ωB97M-V//ωB97X-D3(BJ) predicts that gaseous CoCl(OH) (name: chloro(hydroxo)cobalt) (remark: not checked against measurements) has a first vertical ionization energy of 10.35 eV, an IP_ad of 10.17 eV, an electron affinity at the fixed neutral geometry of 1.65 eV, an adiabatic EA of 1.87 eV and a vertical detachment energy (VDE) of the anion of 2.08 eV.
r2SCAN+rVV10 on rescaled r2SCAN geometries predicts that N_i in TiSi (space group Pnma, no. 62) (most stable site, N next to 4 Ti and 2 Si, N taken from NH3 with release of H2) (remark: not checked against measurements) has a solution energy without ZPE correction of 1.41 eV and a solution energy including r2SCAN zero-point energy of 0.97 eV.
LC-ωPBE-D3(BJ)/SMD//B3LYP-D4 predicts that the aqueous cleavage of the Si-C bond of Si(OH)3-CH2Cl (a cluster model of a low-k film, as made or after a plasma) by water (3 further explicit waters, in pure water, an alternative to the lowest path found, associative path) (remark: this method missed its lab check) has a free energy of activation ΔG_act (25 °C, max. rise from reactants or any prior minimum) of 185.7 kJ/mol.
scalar-relativistic MP2 gives a pair of neutral Sn and I atoms in vacuum (lowest electronic state found, head-on collision, by centre-of-mass energy) (remark: not checked against measurements) an apsis of the collision at 1 eV of 2.080 Å, an apsis of the collision at 3 eV of 1.994 Å, an apsis of the collision at 10 eV of 1.811 Å, an apsis of the collision at 30 eV of 1.567 Å, an apsis of the collision at 100 eV of 1.264 Å and an apsis of the collision at 300 eV of 1.007 Å.
ωB97M-V//ωB97X-D3(BJ) predicts that gaseous WH6 (name: tungsten hexahydride) has an energy of the optimised, rearranged cation relative to the vertically ionised molecule of -2.33 eV and an E(anion, optimized) − E(anion, neutral geometry) of -0.55 eV.
r2SCAN gives Al_C in Ta2C (space group P-3m1, no. 164) (remark: not checked against measurements) a defect formation energy of dissolved Al, carbon chemical potential from diamond, Al from its bulk of 6.71 eV.
ωB97X-D3(BJ) predicts that gaseous MnO2Cl (name: chlorodioxomanganese) (remark: a ground state's spin is unsure) has a zero point energy (ZPE) of 0.208 eV.
r2SCAN ΔSCF on r2SCAN+rVV10 geometries predicts that a Hf atom (bonded to 4 Cl, and to O of the surface) of intact adsorbed HfCl4 on dried amorphous SiO2 surface with strained, exposed Si and a free OH density of 1.4 nm⁻² (coverage 0.69 per nm²) (remark: not checked against measurements; one small patch, and a learned potential made the glass; the surface is metastable, as it has a lower form; at best metastable, as a reacted form is lower; less sure for a transition metal in a compound) has a shift in Hf 4f7/2 core ionisation energy relative to hafnium attached to 4 Cl in HfCl4 gas of -0.81 eV, a Hf 4f7/2 initial-state shift vs. Hf bound to 4 Cl in HfCl4(g) of -0.08 eV and a Hf 4f7/2 BE shift due to final-state effects, referenced to Hf with 4 bonded Cl neighbors in HfCl4 vapor of -0.73 eV.
r2SCAN+rVV10 gives monoclinic P21/c ZrO2 doped with 3.12% Ce on the cation sites (stress-free, one quasi-random Zr31CeO64 cell) a monoclinic cell angle of 99.0 degrees and a V per cation of 35.26 Å3.
CCSD(T)//ωB97X-D3(BJ) gives MoClBr → MoBr + Cl (gas phase) (remark: not checked against measurements) a BDE(0 K) of 3.88 eV.
r2SCAN predicts that IrAl (CsCl prototype), Σ3 (112)[1-10] symmetric tilt grain boundary, P on Ir site (substituting on the most open Ir site, one solute atom per 0.88 nm²) (remark: not checked against measurements) has a bulk-to-segregation-site energy difference for the solute, substitutional in bulk IrAl as reference (negative = exothermic segregation) of -0.60 eV.
rev-vdW-DF2 gives SiI2 adsorbed on Co/Si-terminated CoSi2(110) (remark: an adsorbate has partly split) a shortest I–Co bond length between adsorbate and surface of 2.60 Å, a minimum Si(ads)-Si(surf) bond distance of 2.47 Å, a shortest Si–Co bond length between adsorbate and surface of 2.54 Å and a longest iodine-silicon bond length in the adsorbate of 3.06 Å.
harmonic transition-state theory on RPBE//rev-vdW-DF2 predicts that the reaction Al(Me-amd)(CH3)2* → Al(Me-amd)(CH3)* + CH3* on Al-terminated RuAl(100) (Me-amd: N,N'-dimethylacetamidinate) has a log₁₀ of the forward rate constant kf (s⁻¹) at 200 °C of 9.8, a log₁₀ of the forward rate constant kf (s⁻¹) at 300 °C of 11.0, a log₁₀ of the forward rate constant kf (s⁻¹) at 400 °C of 11.7, a lg(k_rev/s⁻¹) at 300 °C, site-normalised, unit coverages of 6.9 and a common logarithm of the reaction probability per molecule striking the surface from the gas at 300 °C of -12.4.
HSE06 predicts that wz-AlN:Mg,Si with 12.5% Mg and 12.5% Si as percentages of all cation sites (stress-free, one quasi-random Al36Mg6Si6N48 cell, single domain) (remark: not checked against measurements) has a 33 component of the piezoelectric stress tensor e of 1.49 C/m², a 31 component of the piezoelectric stress tensor e of -0.58 C/m², a 15 component of the piezoelectric stress tensor e of -0.32 C/m² and an e31,f of -1.04 C/m².
PBEsol ΔSCF on r2SCAN+rVV10 geometries gives a Cl atom (bonded to Hf) of intact adsorbed HfCp2Cl2 on clean (111) surface of copper (coverage 1.14 per nm²) (remark: not checked against measurements; the hole is probably overscreened in this small cell; a charge-transfer final state, so the main line may lie higher) a core-level Cl 2p3/2 binding-energy shift (relative to Cl bonded to Hf in gaseous HfCp2Cl2, after adding the adsorbate-free surface's work function) of -0.34 eV.
transition-state theory on optB88-vdW//r2SCAN+rVV10 predicts that the reaction O-H* + HfCl4 → O-HfCl3* + HCl on a-Al2O3 with an OH site density of 7.2 sites/nm² (1.11 nm² cell, gas at 10 Pa) (remark: r2SCAN+rVV10 missed its lab check on sticking probabilities; includes a surface proton's move; one patch of a glass that a learned potential made; other bonds change too; the saddle may be that of another motion; the slab has a lower form) has an Arrhenius activation energy referenced to the adsorbed state at 250 °C of 0.77 eV and a log10 of the forward rate constant from the adsorbed state (s⁻¹) at 250 °C of 6.9.
r2SCAN on HSE06 geometries predicts that Ge_Hf in HfZrO4 (space group Pc, no. 7) (polar orthorhombic phase, Hf and Zr in alternate (001) planes, charge +1, spin 1/2, about C1 symmetry, nucleus: O with 1 Ge at 1.89 Å, 1 Zr at 2.39 Å and 1 Hf at 2.60 Å, with the most spin) has a quadrupolar coupling constant χ of oxygen-17 of -8.82 MHz and a spin-up minus spin-down electron count in the atom's Voronoi cell of 0.625 electrons.
PBEsol predicts that IrTe2 (space group P-3m1) (r2SCAN structure) (remark: without dispersion, so weakly bound layers or chains may lie too far apart) has a ballistic conductance per unit area across the (0001) plane of 0.439 ×10¹⁵ S/m², a ballistic conductance per unit area across the (10-10) plane of 0.614 ×10¹⁵ S/m², a ballistic conductance per unit area across the (11-20) plane of 0.611 ×10¹⁵ S/m² and a ballistic conductance per unit area across the (10-11) plane of 0.570 ×10¹⁵ S/m².
HSE06-D3(BJ)//r2SCAN+rVV10 gives the reaction Hf(NMe2)3* → Hf(NMe2)2* + NMe2* (further dissociation; following Hf(NMe2)4 → Hf(NMe2)3* + NMe2*; the grafted Hf is bonded to one N of the surface) on bare β-Si3N4(0001) (1.50 nm² cell) (remark: not checked against measurements; a lower path may exist; other bonds change too) a ΔE‡ (from the start of the path) of 3.85 eV, a reverse activation energy of 2.54 eV and a maximum uphill energy along the reaction pathway, from any state to any later one of 3.85 eV.
optB88-vdW//rev-vdW-DF2 predicts that the step from cyclo[C(CH2CH3)(O)CCHCHCH]* and O* (initial state) to cyclo[C(CH2CH3)(O)CCCHCH]* and OH* (final state) on the Ru(10-15) facet (remark: the same calculation in rev-vdW-DF2 missed its lab check) has a barrier height from the separately adsorbed reactants of 1.63 eV.
r2SCAN on HSE06 geometries gives interstitial F next to interstitial F in wurtzite GaN (space group P63mc) (charge -1, spin 1/2, about Cs symmetry, nucleus: Ga with 4 N at 1.90 to 1.97 Å, 1.9 Å from the atom with the most spin, mean of 2 alike) (remark: the isotropic part lacks core polarization; in a test radical the isotropic part was over 25% off the all-electron value) an isotropic hyperfine parameter a(⁶⁹Ga) of -90.8 MHz and a b(⁶⁹Ga) (axial hf term, A∥ = a + 2b) of -2.37 MHz.
HSE06 on r2SCAN+rVV10 geometries gives rock-salt GaN co-doped with 25 at.% Mg and 25 at.% Si (cation basis) (stress-free, one quasi-random Ga24Mg12Si12N48 cell) (remark: not checked against measurements) a valence-band maximum relative to that of the wurtzite phase, aligned at the anions of -0.19 eV and a CBM offset from the wurtzite phase with alignment at the anions of -0.26 eV.
ωB97M-V//ωB97X-D3(BJ) gives the electron-impact fragmentation of CoCl2Br gas into the cation CoClBr⁺ and the atomic anion Cl⁻ (remark: not checked against measurements) a thermochemical threshold at 0 K of 8.66 eV.
r2SCAN+rVV10 gives trimethoxy(phenyl)silane adsorbed on bare W(110) (1.13 nm² cell) (remark: crowded by its periodic images) an E_ads of the molecule (negative = bound) of -4.71 eV.
rev-vdW-DF2//r2SCAN+rVV10 predicts that the reaction S(surface) + 1/2 O2(g) → O(surface) + 1/2 S2(g) on monolayer MoS2 with O_S substitutions at a density of 2.9 nm⁻² (1.40 nm² cell) (remark: not checked against measurements) has an integral reaction energy at this coverage, averaged from zero coverage of -0.50 eV.
r2SCAN+rVV10 predicts that interstitial Zn in zinc-blende GaSb (space group F-43m) has a QTAIM charge of the Zn atom with the defect in the +2 charge state of 0.37 e and a QTAIM charge of the Zn atom with the defect in the 0 charge state of 0.01 e.
ωB97M-V//r2SCAN+rVV10 predicts that CF2 on hydroxylated bixbyite Y2O3(111) with 3.1 bridging OH per nm² (coverage 0.52 per nm², intact) (remark: not checked against measurements; at best metastable, as a reacted form is lower in r2SCAN+rVV10) has an adsorbate binding energy Eb (more negative = stronger binding) of -2.28 eV.
r2SCAN gives a Ga atom (with a share of the trapped electrons; neighbours O at 1.85, 1.93 and 1.94 Å; nearest metal In at 2.71 Å; 1.51 Å from the defect) at an O vacancy (charge 0; the missing O was bonded to 1 In and 2 Ga; nearest metals Ga at 1.5 Å, In at 1.9 Å, Ga at 2.4 Å, Ga at 2.7 Å and Ga at 3.5 Å) in non-crystalline In-Ga oxide of metal composition In:Ga = 3:1 (remark: a learned potential made the glass) a number of s electrons gained within the atom's sphere on introducing the defect of 0.08.
HSE06 predicts that a Hf atom (bonded to 2 H at 1.92 to 2.00 Å and 6 O at 2.09 to 2.57 Å; bonded to the added H; 1.3 Å into the monoclinic HfO2 from the interface) at an O vacancy with added 2 H (charge -2; 1.2 Å into the monoclinic HfO2 from the interface) in a stack of m-HfO2(001) on a-SiO2 (remark: one small model of the interface) has a net charge on Hf from ground-state IAO population analysis of 1.13 e.
TASK on r2SCAN geometries gives the (11-20) prismatic stacking fault in InAs (space group P6_3mc, no. 186) (with a shift of 1/2[1-101], repeated every 30 Å) (remark: not checked against measurements) a computed Eg without the fault of 0.739 eV.
PBE0-D3(BJ) gives gaseous Mg(nPr)Cl a permanent electric dipole moment of 2.70 D, an ε_HOMO of -6.98 eV, a computed ε_LUMO − ε_HOMO of 5.94 eV, a zero-point vibrational correction of 245.4 kJ/mol, a standard-state entropy at 298 K of 364 J/(mol K) and a calculated harmonic wavenumber of the strongest IR absorption band of 3081 1/cm.
DD-r2SCAN predicts that Mn_Zn in wurtzite ZnO (in its lowest form at each charge) (remark: not checked against measurements) has a relaxation volume at charge +1, Fermi level at the top of the valence band of 2.5 Å3, a defect relaxation volume in charge state +1 at EF = E_CBM of 5.0 Å3, a linear strain dependence of the formation energy under in-plane biaxial tension on (001), defect charge +1, Fermi level pinned at the valence band edge of -81 meV/%, a strain derivative of the defect formation energy for uniaxial stress along [100] (tensile strain positive), charge state +1, EF at the VBM, minimum over defect orientations of -22 meV/% and a strain coefficient of the formation energy (tension positive) for uniaxial loading along [100] with free lateral relaxation, most positive over orientations, charge +1, Fermi level at EV of -22 meV/%.